First-principles data

PBE gives the (11-20) facet of GaAgCs2Cl6 [#164] (14.8 Å thick film) a mean nearest-neighbor separation of 2.637 angstrom, a vertical distance between the film's topmost and bottommost nuclei of 14.46 angstrom and a minimum interatomic distance of 2.392 angstrom.